Computed values

gas-phase reaction BF3(OMe2) → BF3 + Me2O
functional: PBE0-D3(BJ)
d_reactant(B-O), leaving ligand: 1.678 angstrom
total Mayer-Wiberg bond order to the leaving ligand: 0.49
inverse compliance constant of the breaking bond: 83 N/m
Σq_Bader over the atoms of the leaving ligand, reactant state: 0.08 e
D_e to unrelaxed fragments: 145 kJ mol⁻¹

gas-phase reaction BMe2(OiPr) → BMe2 + OiPr
functional: PBE0-D3(BJ)
d_reactant(B-O), leaving ligand: 1.358 angstrom
total Mayer-Wiberg bond order to the leaving ligand: 1.22
inverse compliance constant of the breaking bond: 623 N/m
Σq_Bader over the atoms of the leaving ligand, reactant state: -0.78 e
D_e to unrelaxed fragments: 582 kJ mol⁻¹

the gas-phase reaction BBr3(OMe2) → BBr3 + Me2O
functional: PBE0-D3(BJ)
d_reactant(B-O), leaving ligand: 1.592 angstrom
total Mayer-Wiberg bond order to the leaving ligand: 0.63
inverse compliance constant of the breaking bond: 142 N/m
Σq_Bader over the atoms of the leaving ligand, reactant state: 0.02 e
D_e to unrelaxed fragments: 172 kJ mol⁻¹

gas-phase reaction BCl3(OMe2) → BCl3 + Me2O
functional: PBE0-D3(BJ)
d_reactant(B-O), leaving ligand: 1.615 angstrom
total Mayer-Wiberg bond order to the leaving ligand: 0.59
inverse compliance constant of the breaking bond: 122 N/m
Σq_Bader over the atoms of the leaving ligand, reactant state: 0.04 e
D_e to unrelaxed fragments: 165 kJ mol⁻¹